When intermetallic Ca$_{4}$Zn$_{3}$Ga in R-3m, rhombohedral is calculated with r2SCAN, the wavelength of the reflectance dip is 580 nm and the R$_{min}$ at the reflectivity dip is 52 %.
We ran r2SCAN on intermetallic Tb$_{5}$NiPb$_{3}$ in P6$_{3}$/mcm, hexagonal and found that its wavelength of the reflectance dip is 570 nm and its R$_{min}$ at the reflectivity dip is 43 %.
We ran r2SCAN on Y$_{6}$Mg$_{23}$Sb (yttrium magnesium antimonide) in Fm-3m, cubic and found that its wavelength of the reflectance dip is 700 nm and its R$_{min}$ at the reflectivity dip is 62 %.
When MgZr$_{2}$N (magnesium zirconium nitride) in R3m, rhombohedral is calculated with r2SCAN, the wavelength of the reflectance dip is 410 nm and the R$_{min}$ at the reflectivity dip is 38 %.
When intermetallic Mg$_{6}$ZnGa$_{2}$ in Immm, orthorhombic is calculated with r2SCAN, the wavelength of the reflectance dip is 640 nm and the R$_{min}$ at the reflectivity dip is 21 %.
We ran r2SCAN on intermetallic CaCu$_{2}$Al$_{2}$ in I4/mmm, tetragonal and found that its wavelength of the reflectance dip is 670 nm and its R$_{min}$ at the reflectivity dip is 64 %.
We ran r2SCAN on Sr$_{2}$Ga$_{3}$Ge (strontium gallium germanide) in Fmmm, orthorhombic and found that its wavelength of the reflectance dip is 420 nm and its R$_{min}$ at the reflectivity dip is 41 %.
When Ta6Rh5Ir in Immm is calculated with r2SCAN, the wavelength of the reflectance dip is 720 nm and the R$_{min}$ at the reflectivity dip is 47 %.
When SnAsSe$_{4}$ in C2/m, monoclinic is calculated with r2SCAN+rVV10, the wavelength of the reflectance dip is 650 nm and the R$_{min}$ at the reflectivity dip is 30 %.
We ran r2SCAN+U on CuCr$_{2}$PuO$_{8}$ (copper chromium plutonium oxide) in Cmmm, orthorhombic and found that its wavelength of the reflectance dip is 670 nm and its R$_{min}$ at the reflectivity dip is 23 %.
We ran r2SCAN on intermetallic CuAuZn$_{2}$ in Pmmn, orthorhombic and found that its wavelength of the reflectance dip is 450 nm and its R$_{min}$ at the reflectivity dip is 43 %.
When La$_{2}$Ir$_{2}$Si (lanthanum iridium silicide) in C2/c, monoclinic is calculated with r2SCAN, the wavelength of the reflectance dip is 490 nm and the R$_{min}$ at the reflectivity dip is 46 %.
When intermetallic Sc$_{4}$Ir$_{2}$PdZn in R-3m, rhombohedral is calculated with r2SCAN, the wavelength of the reflectance dip is 420 nm and the R$_{min}$ at the reflectivity dip is 32 %.
We ran r2SCAN on Sc$_{6}$PSe$_{5}$ in C2/m, monoclinic and found that its wavelength of the reflectance dip is 490 nm and its R$_{min}$ at the reflectivity dip is 11 %.
We ran r2SCAN on Ag3Te2Se in Immm and found that its wavelength of the reflectance dip is 450 nm and its R$_{min}$ at the reflectivity dip is 3 %.
When Ru$_{2}$VGe (ruthenium vanadium germanide) in P4/mmm, tetragonal is calculated with r2SCAN, the wavelength of the reflectance dip is 700 nm and the R$_{min}$ at the reflectivity dip is 55 %.
We ran r2SCAN on La$_{2}$Ni$_{4}$AlP$_{3}$ (lanthanum nickel aluminum phosphide) in P-4m2, tetragonal and found that its wavelength of the reflectance dip is 650 nm and its R$_{min}$ at the reflectivity dip is 41 %.
We ran r2SCAN on InBa$_{2}$TeO$_{6}$ in Fm-3m, cubic and found that its wavelength of the reflectance dip is 490 nm and its R$_{min}$ at the reflectivity dip is 5 %.
When intermetallic FeCo$_{6}$ in R-3m, rhombohedral is calculated with r2SCAN, the wavelength of the reflectance dip is 610 nm and the R$_{min}$ at the reflectivity dip is 47 %.
We ran r2SCAN on CuSnAs in P3m1 and found that its wavelength of the reflectance dip is 470 nm and its R$_{min}$ at the reflectivity dip is 61 %.
When La$_{4}$SiSbSe$_{2}$ in P2/m, monoclinic is calculated with r2SCAN+rVV10, the wavelength of the reflectance dip is 620 nm and the R$_{min}$ at the reflectivity dip is 29 %.
When LaPdPtIn in R3m is calculated with r2SCAN, the wavelength of the reflectance dip is 440 nm and the R$_{min}$ at the reflectivity dip is 40 %.
We ran r2SCAN on intermetallic Zr$_{4}$Bi$_{3}$ in I-43d, cubic and found that its wavelength of the reflectance dip is 420 nm and its R$_{min}$ at the reflectivity dip is 40 %.
When intermetallic Y$_{2}$CuZn$_{3}$ in Pmm2, orthorhombic is calculated with r2SCAN, the wavelength of the reflectance dip is 400 nm and the R$_{min}$ at the reflectivity dip is 27 %.
We ran r2SCAN on Pd2CuZn6 in P6/mmm and found that its wavelength of the reflectance dip is 430 nm and its R$_{min}$ at the reflectivity dip is 47 %.
When AgSb (silver antimonide) in P-1, triclinic is calculated with r2SCAN, the wavelength of the reflectance dip is 630 nm and the R$_{min}$ at the reflectivity dip is 56 %.
When intermetallic GaSn$_{2}$Bi in P4/mmm, tetragonal is calculated with r2SCAN+rVV10, the wavelength of the reflectance dip is 570 nm and the R$_{min}$ at the reflectivity dip is 78 %.
We ran r2SCAN on intermetallic WMo$_{2}$Ru$_{5}$ in Fmm2, orthorhombic and found that its wavelength of the reflectance dip is 620 nm and its R$_{min}$ at the reflectivity dip is 63 %.
We ran r2SCAN on ZrTi$_{2}$SnC (zirconium titanium tin carbide) in P4/mmm, tetragonal and found that its wavelength of the reflectance dip is 460 nm and its R$_{min}$ at the reflectivity dip is 44 %.
When intermetallic Ca$_{4}$Au in Pm-3m, cubic is calculated with r2SCAN, the wavelength of the reflectance dip is 430 nm and the R$_{min}$ at the reflectivity dip is 46 %.
When intermetallic Sr$_{2}$PtAg in P2$_{1}$/m, monoclinic is calculated with r2SCAN, the wavelength of the reflectance dip is 480 nm and the R$_{min}$ at the reflectivity dip is 38 %.
When Y2Pd2Ge3 in Cmcm is calculated with r2SCAN, the wavelength of the reflectance dip is 660 nm and the R$_{min}$ at the reflectivity dip is 46 %.